tetragonal Pd<sub>3</sub>Ti<sub>4</sub>W (space group P4/mmm, no. 123) by LDA => density of states within about 0.2 eV of the Fermi energy 1.241 states/eV per atom
monoclinic AgAl<sub>5</sub> (space group C2/m, no. 12), at the lattice parameters of NiAl<sub>5</sub> by HSE12s => density of states within about 0.2 eV of the Fermi energy 0.312 states/eV per atom
Ta2Ge (space group I4/mcm) by PBEsol => density of states within about 0.2 eV of the Fermi energy 0.587 states/eV per atom, polycrystalline shear modulus in the Voigt-Reuss-Hill approximation 96.14 GPa, VRH Young's modulus 251.1 GPa, C11 318.3 GPa, C12 174.2 GPa, C13 168.0 GPa
tetragonal Ir<sub>2</sub>Ti<sub>3</sub>W (space group P4/mmm, no. 123) by HISS => density of states within about 0.2 eV of the Fermi energy 0.524 states/eV per atom
tetragonal AgZn<sub>2</sub>Zr<sub>3</sub> (space group P4/mmm, no. 123), -1.6% (001) biaxial strain by r2SCAN => density of states within about 0.2 eV of the Fermi energy 0.594 states/eV per atom, strain energy per atom 2.150 meV/atom, average in-plane normal stress (+ tensile, − compressive) -0.913 GPa
1T-Se<sub>2</sub>V (space group P-3m1, no. 164), shear strain of +4.5% between the [1-100] and [11-20] directions by HSE06+D3(BJ) (remark: doubtful: the cells may be in different spin or electronic states, so their differences needn't come from the stated change) => density of states within about 0.2 eV of the Fermi energy 0.167 states/eV per atom, spin polarization P close to the Fermi level 39.86 %, highest spin moment of any atom 1.430 μB, strain energy per atom -32.19 meV/atom, shear stress τ -1.116 GPa
hexagonal ordered Zn<sub>2</sub>PdGa<sub>0.5</sub>Al<sub>0.5</sub> (space group P-6m2, no. 187) by r2SCAN => density of states within about 0.2 eV of the Fermi energy 0.221 states/eV per atom
rock-salt HgO by r²SCAN+D3(BJ) => density of states within about 0.2 eV of the Fermi energy 0.368 states/eV per atom, mean Fermi velocity ⟨v<sub>F</sub>⟩ 3.017 10⁵ m/s
NbIr3 (space group P63/mmc), on the lattice of WIr3 by HSE06 (remark: doubtful) => density of states within about 0.2 eV of the Fermi energy 0.261 states/eV per atom
rhombohedral AuCa<sub>2</sub>Pd<sub>3</sub> (space group R-3m, no. 166) by r²SCAN+SOC => density of states within about 0.2 eV of the Fermi energy 0.417 states/eV per atom
cubic AgTi<sub>3</sub> (space group Pm-3n, no. 223), -1% (001) biaxial strain by HSE06 => density of states within about 0.2 eV of the Fermi energy 0.702 states/eV per atom, strain energy per atom 2.079 meV/atom, average in-plane normal stress (+ tensile, − compressive) -2.329 GPa
monoclinic MoP<sub>3</sub>TaV (space group Cm, no. 8) by LDA => density of states within about 0.2 eV of the Fermi energy 0.460 states/eV per atom
tetragonal PtZn<sub>3</sub> (space group P4/mmm, no. 123) by PBEsol+SOC => density of states within about 0.2 eV of the Fermi energy 0.277 states/eV per atom, mean Fermi velocity ⟨v<sub>F</sub>⟩ 8.529 10⁵ m/s
Rh2PdAl (space group P4/mmm) by r2SCAN => density of states within about 0.2 eV of the Fermi energy 0.717 states/eV per atom, mean Fermi velocity ⟨v<sub>F</sub>⟩ 4.560 10⁵ m/s
cubic InIrZnZr (space group F-43m, no. 216), uniaxially strained by -1% along [110] by MS-B86bl => density of states within about 0.2 eV of the Fermi energy 0.201 states/eV per atom, mean Fermi velocity ⟨v<sub>F</sub>⟩ 2.661 10⁵ m/s, strain energy per atom 0.178 meV/atom, uniaxial stress (tension positive) -0.493 GPa
trigonal VW<sub>2</sub> (space group P-3m1, no. 164) by optB88-vdW => density of states within about 0.2 eV of the Fermi energy 0.523 states/eV per atom, mean Fermi velocity ⟨v<sub>F</sub>⟩ 6.213 10⁵ m/s
CuSnTe2 (space group R-3m) by mBEEF => density of states within about 0.2 eV of the Fermi energy 0.357 states/eV per atom, mean Fermi velocity ⟨v<sub>F</sub>⟩ 7.930 10⁵ m/s
orthorhombic Ir<sub>5</sub>Si (space group Cmmm, no. 65), at the lattice parameters of Co<sub>5</sub>Si by PBEsol => density of states within about 0.2 eV of the Fermi energy 0.517 states/eV per atom
monoclinic Al<sub>2</sub>Mo<sub>3</sub>TaTi<sub>2</sub> (space group C2, no. 5) by HSE06 => density of states within about 0.2 eV of the Fermi energy 0.655 states/eV per atom
orthorhombic N<sub>4</sub>NbTi<sub>3</sub> (space group Pmmm, no. 47) by PBEsol+SOC => density of states within about 0.2 eV of the Fermi energy 0.411 states/eV per atom
tetragonal NbRh<sub>2</sub>Zn (space group I4/mmm, no. 139) by PBEsol => density of states within about 0.2 eV of the Fermi energy 0.380 states/eV per atom, mean Fermi velocity ⟨v<sub>F</sub>⟩ 5.686 10⁵ m/s, polycrystalline shear modulus in the Voigt-Reuss-Hill approximation 82.51 GPa, VRH Young's modulus 221.3 GPa, C11 289.4 GPa, C12 188.2 GPa
CaAuAgGe2 (space group I-4m2), on the lattice of CaAuCuGe2 by PBEsol => density of states within about 0.2 eV of the Fermi energy 0.266 states/eV per atom
tetragonal Al<sub>5</sub>In (space group P4/mmm, no. 123) by BEEF-vdW => density of states within about 0.2 eV of the Fermi energy 0.450 states/eV per atom
tetragonal Ge<sub>7</sub>Pb (space group P-4m2, no. 115) by r²SCAN+SOC => density of states within about 0.2 eV of the Fermi energy 0.047 states/eV per atom